| crystal | space group | functional | remark | mixing enthalpy with respect to P-43m Al4SbAs3 and P-43m Ga4SbAs3 [meV per atom] |
|---|---|---|---|---|
| ordered Al0.5Ga0.5Sb0.25As0.75 | Cmm2 | optB88-vdW | doubtful: it includes the strain energy of another functional's geometry | 3.674 |
| ordered Al0.25Ga0.75Sb0.25As0.75 | R3m | DFT-r2SCAN | doubtful: it includes the strain energy of another functional's geometry | 1.810 |